Calculated properties

PBEsol run on In₅PAsSb₃ in R3m, #160 finished: volume = 31.4 Å³ per atom
PET-OMAD-S (machine-learned potential) run on magnesium metastannate in Pm3̄m, #221 finished: shear modulus (Hill average) = 70.47 GPa, Young's modulus (Hill average) = 185.2 GPa, elastic constant C11 = 321.1 GPa, elastic constant C12 = 88.46 GPa, elastic constant C44 = 49.78 GPa
PBE run on CrAgTe₂ in R3m, #160, (0001) in-plane biaxial strain of +1% finished: strain normal to the (0001) plane = -0.940 %
LDA run on W₃NbSi₈ in Cmmm, #65, +2% [010] uniaxial strain, lateral dimensions fixed finished: density of states within about 0.4 eV of the Fermi level = 0.244 states/eV per atom